- underdense amorphous InGaZnO4 of density 5.53 g/cm³, O atom (bonded to 2 In, 1 Ga and 1 Zn at 1.82 to 2.49 Å), defect-free, quenched sample 2: LAK on r2SCAN geometries (remark: such values missed their lab check; a learned potential made the glass) ¹⁷O NMR quadrupolar coupling parameter C_Q 2.71 MHz
- amorphous Ga-Zn oxide (Ga:Zn = 1:5), O atom (bonded to 4 Zn; 2.73 Å from the defect) at interstitial H (charge -1; as H on metal; nearest metals Zn at 1.6 Å, Zn at 1.7 Å, Zn at 2.2 Å, Zn at 2.8 Å and Zn at 3.2 Å): LAK on r2SCAN geometries (remark: such values missed their lab check; a learned potential made the glass; usually not the lowest form at this charge; includes a lasting rearrangement of the glass) ¹⁷O NMR quadrupolar coupling parameter C_Q -1.80 MHz
- amorphous In-Ga-Zn-O (In:Ga:Zn = 2:2:1), O atom (bonded to 1 In and 2 Ga at 1.85 to 2.16 Å), defect-free, quenched sample 2: LAK on r2SCAN geometries (remark: such values missed their lab check; a learned potential made the glass) ¹⁷O NMR quadrupolar coupling parameter C_Q 5.08 MHz
- amorphous In-Ga-Zn-O (In:Ga:Zn = 1:2:1), O atom (bonded to 2 Ga and 1 Zn; 3.10 Å from the defect) at an O vacancy holding one H (charge -1; as H on metal; the missing O was bonded to 1 In and 2 Ga; nearest metals Ga at 1.9 Å, In at 2.5 Å, Ga at 2.7 Å, In at 3.0 Å and In at 3.6 Å): r2SCAN (remark: such values missed their lab check; a learned potential made the glass; metals trap two of the electrons, and in HSE06 such forms are almost never as stable as charge +1; includes a lasting rearrangement of the glass) ¹⁷O NMR quadrupolar coupling parameter C_Q 5.38 MHz, quadrupolar asymmetry parameter ηQ 0.85
- amorphous In-Ga-Zn-O (In:Ga:Zn = 3:1:2), O atom (bonded to 1 In, 1 Ga and 1 Zn at 1.92 to 2.05 Å), defect-free, quenched sample 5: LAK on r2SCAN geometries (remark: such values missed their lab check; a learned potential made the glass) ¹⁷O NMR quadrupolar coupling parameter C_Q 4.19 MHz
- amorphous In-Zn-O with In:Zn = 1:1, O atom (bonded to 4 In; 3.77 Å from the defect) at an O vacancy (charge +2; the missing O was bonded to 3 In and 1 Zn; nearest metals Zn at 2.1 Å, In at 2.4 Å, In at 2.6 Å, In at 2.7 Å and Zn at 2.8 Å): HSE06 on r2SCAN geometries (remark: such values missed their lab check; a learned potential made the glass) ¹⁷O NMR quadrupolar coupling parameter C_Q 2.10 MHz
- amorphous Ga-Zn-O with Ga:Zn = 2:1, O atom (bonded to 2 Ga and 1 Zn; 2.79 Å from the defect) at an O vacancy holding one H (charge +1; as H on metal; the missing O was bonded to 3 Ga; nearest metals Ga at 1.9 Å, Ga at 2.4 Å, Ga at 2.6 Å, Ga at 3.0 Å and Zn at 3.3 Å): HSE06 on r2SCAN geometries (remark: such values missed their lab check; a learned potential made the glass; includes a lasting rearrangement of the glass) ¹⁷O NMR quadrupolar coupling parameter C_Q -4.41 MHz
- amorphous In-Ga-O with In:Ga = 1:1, O atom (bonded to 2 In and 2 Ga; 3.58 Å from the defect) at an O vacancy (charge 0; the missing O was bonded to 3 In and 1 Ga; nearest metals Ga at 1.7 Å, In at 2.0 Å, In at 2.5 Å, In at 2.7 Å and In at 3.2 Å): HSE06 on r2SCAN geometries (remark: such values missed their lab check; a learned potential made the glass; it may ionize in a larger cell) ¹⁷O NMR quadrupolar coupling parameter C_Q 2.01 MHz
- amorphous In-Ga-Zn-O (In:Ga:Zn = 1:3:6), O atom (bonded to 1 Ga and 3 Zn; 3.24 Å from the defect) at interstitial H (charge -1; as a hydroxyl; nearest metals Zn at 2.4 Å, Zn at 2.5 Å, Zn at 2.6 Å, Ga at 2.6 Å and Zn at 3.0 Å): LAK on r2SCAN geometries (remark: such values missed their lab check; a learned potential made the glass; metals trap two of the electrons, and in HSE06 such forms are almost never as stable as charge +1; includes a lasting rearrangement of the glass; the sign means little, as η is near 1) ¹⁷O NMR quadrupolar coupling parameter C_Q 2.07 MHz
- amorphous In-Ga-Zn-O (In:Ga:Zn = 1:1:4), O atom (bonded to 1 In and 3 Zn; 3.38 Å from the defect) at interstitial H (charge -1; as a hydroxyl; nearest metals Zn at 2.2 Å, Zn at 2.4 Å, Zn at 2.4 Å, Ga at 2.6 Å and In at 2.9 Å): LAK on r2SCAN geometries (remark: such values missed their lab check; a learned potential made the glass; it may ionize in a larger cell; metals trap two of the electrons, and in HSE06 such forms are almost never as stable as charge +1; the sign means little, as η is near 1) ¹⁷O NMR quadrupolar coupling parameter C_Q 2.81 MHz
- amorphous In-Zn-O with In:Zn = 1:3, O atom (bonded to 4 Zn; 2.95 Å from the defect) at an O vacancy holding one H (charge +1; as H on metal; the missing O was bonded to 1 In and 3 Zn; nearest metals Zn at 1.9 Å, Zn at 2.0 Å, In at 2.3 Å, Zn at 2.4 Å and Zn at 3.1 Å): HSE06 on r2SCAN geometries (remark: such values missed their lab check; a learned potential made the glass) ¹⁷O NMR quadrupolar coupling parameter C_Q -1.90 MHz
- amorphous In-Ga-Zn-O (In:Ga:Zn = 2:1:3), O atom (bonded to 1 In, 1 Ga and 2 Zn; 3.14 Å from the defect) at interstitial H (charge -1; as H on metal; nearest metals Ga at 1.6 Å, Ga at 2.0 Å, Zn at 2.6 Å, Zn at 3.1 Å and In at 3.3 Å): r2SCAN (remark: such values missed their lab check; a learned potential made the glass; usually not the lowest form at this charge; the sign means little, as η is near 1) ¹⁷O NMR quadrupolar coupling parameter C_Q 4.25 MHz, quadrupolar asymmetry parameter ηQ 0.93
- amorphous In-Ga-Zn-O (In:Ga:Zn = 1:3:2), O atom (bonded to 1 In and 2 Ga at 1.81 to 2.09 Å), defect-free, quenched sample 4: HSE06 on r2SCAN geometries (remark: such values missed their lab check; a learned potential made the glass) ¹⁷O NMR quadrupolar coupling parameter C_Q 6.11 MHz
- amorphous In-Ga-Zn-O (In:Ga:Zn = 4:2:3), O atom (bonded to 1 In, 1 Ga and 1 Zn; 3.49 Å from the defect) at interstitial H (charge -1; as H on metal; nearest metals In at 1.8 Å, Zn at 1.8 Å, Ga at 2.8 Å, In at 2.9 Å and Zn at 3.0 Å): LAK on r2SCAN geometries (remark: such values missed their lab check; a learned potential made the glass; usually not the lowest form at this charge) ¹⁷O NMR quadrupolar coupling parameter C_Q 5.08 MHz
- Ga2O3 in the amorphous state, O atom (bonded to 3 Ga; 3.35 Å from the defect) at interstitial H (charge -1; as a hydroxyl; nearest metals Ga at 2.2 Å, Ga at 2.7 Å, Ga at 3.0 Å, Ga at 3.2 Å and Ga at 3.3 Å): LAK on r2SCAN geometries (remark: such values missed their lab check; a learned potential made the glass; metals trap two of the electrons, and in HSE06 such forms are almost never as stable as charge +1; includes a lasting rearrangement of the glass) ¹⁷O NMR quadrupolar coupling parameter C_Q 4.28 MHz
- amorphous In-Ga-Zn-O (In:Ga:Zn = 1:1:2), O atom (bonded to 2 In and 2 Zn; 3.54 Å from the defect) at interstitial H (charge -1; as H on metal; nearest metals Zn at 1.7 Å, Zn at 1.7 Å, Zn at 2.7 Å, In at 2.9 Å and Zn at 3.0 Å): HSE06 on r2SCAN geometries (remark: such values missed their lab check; a learned potential made the glass; usually not the lowest form at this charge) ¹⁷O NMR quadrupolar coupling parameter C_Q 4.57 MHz